Computed values

1. TiO$_{2}$(101) (I4$_{1}$/amd) on top of Bi$_{2}$Te$_{2}$S(0001): r2SCAN+rVV10 with HSE06 band edges valence band discontinuity ΔE$_{v}$ (positive if higher in TiO$_{2}$) -3.08 eV, conduction band discontinuity ΔE$_{c}$ (positive if higher in TiO$_{2}$) 0.277 eV
2. Mo(110) on TiO2(110) (rutile structure): r2SCAN+rVV10 interlayer distance at the interface 1.37 Å
3. F-43m BeTe(110) on Fd-3m Si(100), fit 4: r2SCAN+rVV10 with HSE06 band edges valence band discontinuity ΔE$_{v}$ (positive if higher in BeTe) -0.572 eV, conduction band discontinuity ΔE$_{c}$ (positive if higher in BeTe) 0.696 eV
4. Ir(110) on top of LiZnN(110): r2SCAN+rVV10 shortest interatomic distance across the interface 1.96 Å, interfacial dipole energy 1.43 eV